hydroxylated m-HfO₂(1̄11) surface with 2.3 nm⁻² terminal and 2.3 nm⁻² bridging OH, reaction O-H* + O-ZrCl3* → (O)2ZrCl2* + HCl (later ligand exchange; following O-H* + ZrCl4 → O-ZrCl3* + HCl; the grafted Zr is bonded to two O and one OH of the surface), 1.31 nm² cell by r²SCAN+rVV10 (remark: this method missed its lab check on barriers; a lower path may exist) => E_a 1.64 eV, backward activation energy from the adsorbed product complex 0.17 eV, overall ΔE‡ including the desorption step (greatest rise from any state to any that follows it) 2.14 eV
SiMe3Cl adsorbed on AlN(10-10), with one F on each top Al and one H on each top N, coverage 1.08 per nm², intact by r²SCAN+rVV10 => surface distortion energy 0.03 eV, deformation energy of the adsorbate 0.02 eV, interaction term of the adsorption energy, with adsorbate and surface in their deformed geometries -0.65 eV, ΔE_c,nl on adsorption (nonlocal dispersion term) -0.33 eV
interstitial H in amorphous In-Ga-Zn oxide (In:Ga:Zn = 1:2:1), 171-atom sample no. 6, Fermi level at the conduction band minimum, against ½H2 by r2SCAN (remark: a learned potential made the glass; the activation energy is too high, to judge by measurements) => sum of the lowest formation energy and the long-range migration barrier, charge +1 -0.06 eV
interstitial O near the interface of Al2O3 on GaN(0001), 0.0 Å into the GaN from interface 2, the N face, (000-1), of GaN against Al2O3, bonded to 3 Ga at charge +2, bonded to 3 Al at charge -2 by HSE06 (remark: one site in one model; its depth differs with its charge; this method missed its lab check) => 0/-2 CTL relative to the GaN VBM 1.67 eV, trap depth below the GaN conduction band edge, 0/-2 transition 1.54 eV, 0/-2 trap level above the valence band edge of amorphous Al₂O₃ 3.11 eV, E_C − E_t (0/-2, a-Al₂O₃) 2.33 eV